* cubic TaOsSb (F-43m), (110) facet, 8.7 Å thick layer: r2SCAN+SOC (remark: doubtful: it includes the strain energy of another functional's geometry) E_surf 2.13 J m-2
* orthorhombic ordered BaS0.2Se0.8 (Immm), (100) facet, 6.9 Å thick layer: DFT-r2SCAN E_surf 0.75 J m-2
* orthorhombic ordered In0.4Ga0.2Al0.4As (Imm2), (010) facet, 6.2 Å thick layer: PET-OMAD-S (machine-learned potential) E_surf 0.67 J m-2
* trigonal Na2SrO2 (P-3m1), (11-20) facet, 11.2 Å thick layer: TM (remark: doubtful: it includes the strain energy of another functional's geometry) E_surf 1.00 J m-2
* tetragonal MgC2 (magnesium acetylide) (P42/mnm), (110) facet, 11.1 Å thick layer: PET-MAD-S 1.6 (machine-learned potential) E_surf 0.82 J m-2
* tetragonal Zr2FeIn (P4/mmm), (110) facet, 6.7 Å thick layer: DFT (LDA) (remark: doubtful: it includes the strain energy of another functional's geometry) E_surf 1.74 J m-2
* orthorhombic Ba3GeO (Pnma), (001) facet, 7.4 Å thick layer: DFT-r2SCAN E_surf 0.40 J m-2
* orthorhombic K2LiInAs2 (Cmce), (110) facet, 4.9 Å thick layer: DFT-HSE06 E_surf 0.47 J m-2
* orthorhombic Ti2IrRh (Cmcm), (001) facet, 4.3 Å thick layer: DFT-HSE06 (remark: doubtful: it includes the strain energy of another functional's geometry) E_surf 2.27 J m-2
* monoclinic CdSbP (C2), (100) facet, 4.4 Å thick layer: r2SCAN+SOC (remark: doubtful: it includes the strain energy of another functional's geometry) E_surf 0.42 J m-2
* CsCuBr3 (I4/mmm), (100) surface, 11.0 Å film: DFT-r2SCAN E_surf 0.14 J m-2
* orthorhombic YAu (Cmcm), (100) facet, 11.1 Å thick layer: r2SCAN+SOC E_surf 1.25 J m-2
* tetragonal Y2IrIn (P4/mmm), (110) facet, 9.7 Å thick layer: BEEF-vdW (remark: doubtful: it includes the strain energy of another functional's geometry) E_surf 1.03 J m-2
* tetragonal LiGaO2 (lithium gallate) (I-42d), (110) facet, 9.5 Å thick layer: vdW-DF3-opt2 (remark: doubtful: it includes the strain energy of another functional's geometry) E_surf 1.42 J m-2
* Nb4W3Mo4 (C2/m), (110) surface, 13.3 Å film: DFT-r2SCAN E_surf 3.08 J m-2
* monoclinic Li2NiO3 (C2/m), (010) facet, 4.2 Å thick layer: DFT-r2SCAN (remark: doubtful: it includes the strain energy of another functional's geometry) E_surf 2.42 J m-2
* orthorhombic La2Ir2Ni (Immm), (100) facet, 8.5 Å thick layer: MACE-MPA-0 (machine-learned potential) E_surf 1.14 J m-2
* tetragonal Fr2PoCl4Br2 (I4/mmm), (100) facet, 7.7 Å thick layer: MS1 (remark: doubtful: it includes the strain energy of another functional's geometry) E_surf 0.07 J m-2
* Sc2Se3 (P21/m), (100) surface, 13.0 Å film: DFT-PBEsol E_surf 0.70 J m-2
* monoclinic Cd2SnO4 (cadmium stannate) (C2/m), (110) facet, 12.5 Å thick layer: DFT-r2SCAN (remark: doubtful: the cells may differ in a second way, such as a distortion that only some of them made, so their differences needn't come from the stated change) E_surf 0.63 J m-2
* Ni3In4 (C2/m), (001) surface, 4.9 Å film: MACE-MPA-0 (machine-learned potential) E_surf 0.86 J m-2
* orthorhombic Y2Se3 (yttrium(III) selenide) (Fddd), (001) facet, 6.0 Å thick layer: DFT-HSE06 E_surf 0.52 J m-2
* orthorhombic Ru3B (Cmcm), (110) facet, 13.3 Å thick layer: PET-OMAD-S (machine-learned potential) E_surf 3.54 J m-2
* LiAgC2 (P-6m2), (11-20) surface, 3.8 Å film: optB88-vdW (remark: doubtful: it includes the strain energy of another functional's geometry) E_surf 0.40 J m-2